DFT results

GdPt5 (space group P6/mmm) by DFT (r2SCAN) -> bulk modulus B 205 GPa
B2 osmium monosilicide by DFT (r2SCAN) -> bulk modulus B 319 GPa
CsMnAu5Zn2 (space group P1, No. 1) by DFT (r2SCAN) -> bulk modulus B 60 GPa
AgInS2 (space group R-3m) by r2SCAN+rVV10 -> bulk modulus B 81 GPa [experimental value: AgInS2 (chalcopyrite, I-42d): bulk modulus 54.1 GPa]
AgInGeSe4 (space group I-4, No. 82) by r2SCAN+rVV10 -> bulk modulus B 37 GPa
NiSiP4 (space group P21/c, No. 14) by DFT (r2SCAN) -> bulk modulus B 134 GPa
Y2MgCd (space group Fm-3m, No. 225), no spin by DFT (r2SCAN) -> bulk modulus B 52 GPa
ZrBe2H (space group P-6m2, No. 187) by DFT-PBE -> bulk modulus B 131 GPa